Compound & Space group & Case & Method & Remark & Result \\
\hline
Ga$_2$AlSb$_3$(100) slab & #44 & 4.3-Å-thick slab & PBEsol & - & surface energy per unit area 0.5 J/m² \\
MgCd$_2$Cl$_6$ & #162 & - & SevenNet-0+D3(BJ) (machine-learned potential) & - & mean atomic volume 25 Å^3/atom \\
Cd2SSe & P4/mmm & - & PBE+D3 & doubtful & D(E) averaged from about 0.2 eV below to about 0.2 eV above E$_F$ 0.089 states/eV per atom \\
AlSb(100) slab & #119 & 10.9-Å-thick slab & PW91 & - & D(E) averaged from about 0.2 eV below to about 0.2 eV above E$_F$ 0.429 states/eV per atom \\
FeNiB$_2$(100) slab & #31 & 7.7-Å-thick slab & PET-OMat-S (machine-learned potential) & - & surface energy per unit area 2.8 J/m² \\
TiMoSi2 & Pmn21 & neutral Mo-on-Ti antisite, 32-atom cell & PBEsol & - & D(E) averaged from about 0.4 eV below to about 0.4 eV above E$_F$ 0.597 states/eV per atom \\
InGa$_2$Al$_3$Te$_6$ & - & Zn$_\text{Ga}$ in a sheet, site fraction 1/6 & PBEsol & doubtful & net magnetic moment of the simulation cell (spin only) 0.499 μ_B; maximum local spin moment 0.100 μ_B \\
Sb$_3$As & #166 & - & PBE & - & volumetric mass density 6.089 g cm⁻³; average nearest-neighbor distance 2.755 Å; unit-cell edge length a 8.487 Å; c 11.55 Å; mean Sb–neighbor distance (3 nearest neighbors) 2.883 Å; mean As–neighbor distance (3 nearest neighbors) 2.755 Å \\